Simulation summary

Calculations on rhombohedral GeBiSbTe4 (R3m) with rev-vdW-DF2 yield a lattice parameter a of 4.315 angstrom, a unit cell dimension c of 41.54 angstrom, a density of 6.795 g/cc, an average nearest-neighbor distance ⟨dNN⟩ of 3.011 angstrom and an average spacing between adjacent layers of 13.85 angstrom. Calculations on a two-dimensional crystal of monoclinic ordered GeS0.5Se0.5 (P21/m) (2 ML) with HSE06@PBE yield a CBM depth below vacuum of 3.33 eV. With vdW-DF-cx, we obtain for neutral hydrogen at an interstitial site in hexagonal ordered W0.5Mo0.5Se2 (P-6m2) (24-atom supercell, referenced to the pure elements) (remark: doubtful: it includes the strain energy of another functional's geometry) an E_f of 0.91 eV. Calculations on rhombohedral B4N2AsP(11-20) surface (R3m) (slab thickness = 7.4 Å) with LDA (remark: doubtful: it includes the strain energy of another functional's geometry) yield a surface energy γ of 0.36 J m-2. Calculations on Pd4Te3S5 (R3) with HSEsol yield a calculated electronic band gap of 0.00 eV. With WC, we obtain for the (0001) surface of corundum-type V2O3 (R-3c) (7.2 Å film) a density of states within about 0.2 eV of the Fermi energy of 0.543 states/eV per atom, an electron spin polarization in an energy window around EF of 92.38 % and a largest local spin magnetic moment μ_spin of 2.039 μ_B. With PBEsol, we obtain for tetragonal BaFe2P2(101) surface (I4/mmm) (slab thickness = 7.2 Å) (remark: doubtful) a surface energy γ of 1.67 J m-2. With PBEsol, we obtain for tetragonal ordered Cd0.5Zn0.5Te(110) surface (I-42d) (slab thickness = 11.1 Å) a CBM depth below vacuum of 3.73 eV.